- monoclinic ZrO₂, complex of an oxygen self-interstitial and a hafnium atom occupying a zirconium lattice site (Oᵢ–Hf_Zr), charge -1, spin 1/2, about C1 symmetry, nucleus: Zr with 8 O at 2.06 to 2.37 Å, 2.35 Å from the atom with the most spin: r²SCAN on HSE06 geometries (remark: this charge is never the stable one) quadrupole coupling eQVzz/h of ⁹¹Zr -32.6 MHz, net spin on the atom (in its Voronoi cell) -0.005 electrons